Computed values

Calculations on ordered Ga0.5Al0.5Sb in R3m (+2.4% biaxial strain in the (0001) plane, other dimensions held) with MS0 yield a theoretical smallest direct gap of 0.151 eV.
With HSE06+D3, we obtain for LaHI2 in R3m a theoretical smallest direct gap of 4.132 eV.
With MN15, we obtain for PbCO2Cl in C2/m a theoretical smallest direct gap of 6.204 eV.
Calculations on Cs5F4Cl in C2/m with HISS+SOC yield a theoretical smallest direct gap of 7.184 eV.
With HSE06, we obtain for RbAg2CuS2 in I4/mmm (on the lattice of RbNa2CuS2) a theoretical smallest direct gap of 1.883 eV.
Calculations on InAlN2 in R3m (+1.6% biaxial strain in the (10-10) plane) with GW (G₀W₀@HSE06) yield a theoretical smallest direct gap of 2.042 eV. As measured, Al0.5In0.5N (alloy, wurtzite, P63mc) has an optical gap of 2.56 eV (film, sputtered on sapphire, degenerate n-type 10^20-10^21 cm-3, Burstein-Moss shifted).
Calculations on ordered Ga0.2Al0.8As0.8Sb0.2 in Imm2 (on the lattice of InAl4As4Sb) with DD-r2SCANH yield a theoretical smallest direct gap of 1.800 eV.
Calculations on GaAlAs2 in P2/m with HISS yield a theoretical smallest direct gap of 0.968 eV.
Calculations on Rb2AuH in R-3m with rSCAN yield a theoretical smallest direct gap of 2.531 eV.
With HISS, we obtain for Au2Hg2Sc2TeS5 in P1 a theoretical smallest direct gap of 2.911 eV and a hole mass (harmonic mean over directions) of 1.408 m_e.
Calculations on GaN in R3m (at 2.5 GPa) with r2SCAN+D4 yield a theoretical smallest direct gap of 2.321 eV. Experiment gives GaN (2H, P63mc) at ambient pressure a band gap of 3.39 eV (direct).
Calculations on Cs2AgCl7 in I4/mmm with DD-RSH-CAM yield a theoretical smallest direct gap of 2.461 eV.
With AM05, we obtain for Al7As4Sb3 in R3m (on the lattice of Al7P4Sb3) a theoretical smallest direct gap of 0.714 eV.
With RS-DDH, we obtain for S in P3221 a theoretical smallest direct gap of 4.029 eV.
Calculations on MgIn2SnAs4 in I-42m (+1% biaxial strain in the (001) plane) with rMGGAC (remark: doubtful: the run may have ended in a false, metastable or unconverged electronic or spin state) yield a theoretical smallest direct gap of 1.341 eV.
Calculations on RhTaO4 in I41md with DD-RSH-CAM+SOC yield a theoretical smallest direct gap of 3.645 eV.